Simulation summary

compound; space group; system; theory; result
Rb2Sn2O3; Pmmn, No. 59; -; r2SCAN+rVV10; "electron density-of-states effective mass 0.59 m_e; electron effective mass in the lightest direction 0.26 m_e; heaviest principal electron mass 0.89 m_e; splitting between the lowest and next conduction bands at the conduction band minimum 0.06 eV; hole DOS mass 0.28 m_e; lowest hole effective mass in any crystal direction 0.25 m_e"
LaRh6Si4; P-6m2, No. 187; -; DFT-r2SCAN; enthalpy of formation -1.03 eV/atom
LiPtSb; F-43m, No. 216; -; r2SCAN+rVV10; "α_sol (flat surface) 23 %; plasma frequency anisotropy ωp,mid/ωp,max along the principal axes 1"
IrI2F2; Cmmm, No. 65; -; r2SCAN, for the best-conducting or the mean polarisation; "photon energy at which the interband ε2 reaches 1 for the best-conducting or the mean polarization 1.25 eV; lowest plasmon energy ħω_p (highest-conductivity or averaged polarization) 2.89 eV"
SbCl3; R3c; -; PBE+D3; effective mass of electrons 0.97 m_e
AgGaCl5; I-4; -; r2SCAN+rVV10, for the best-conducting or the mean polarisation; lowest plasmon energy ħω_p (highest-conductivity or averaged polarization) 2.18 eV
KAg2P; I4/mmm; -; r2SCAN+rVV10; magnetic moment per atom 0.00 μB/atom
ScAlSe3; C2/m, No. 12; -; r2SCAN+rVV10; "ρ 4.09 g/cm³; formation energy with respect to competing phases 36 meV per atom; cohesive energy (E_coh) 4.66 eV/atom"
KCu2Se2; I4/mmm, No. 139; -; r2SCAN+rVV10; "ρ 5.15 g/cm³; formation energy with respect to competing phases -28 meV per atom; cohesive energy (E_coh) 3.56 eV/atom; N(EF) 0.50 per eV per atom"
BaIn3Al; I4mm; wavelength: 250, thickness: 10; DFT-PBEsol; "minimum principal-axis plasma energy ħω_p,min 2.62 eV; plasma frequency anisotropy ωp,mid/ωp,max along the principal axes 1; R at 250 nm 65 %; Q_LSP (−ε′/ε″) at 250 nm 1.36; color coordinate L* 84; color coordinate a* 0.00"
LiCaFeN2; C2/m, No. 12; -; DFT-r2SCAN; enthalpy of formation -0.66 eV/atom
Ti5N4H; R-3m; -; DFT-r2SCAN; volume 9.4 Å³/atom